Simulation summary

Crystal & Theory & In-O internuclear separation (center-ligand) [Å] & IAO charge on the central In [e] & q$_{Bader}$(In), central atom [e] & d(M···M), M = central atom [Å] \\
\hline
gaseous [In(OH)]2 & PBE0-D3(BJ) & 2.214 & 0.48 & 0.73 & 3.599 \\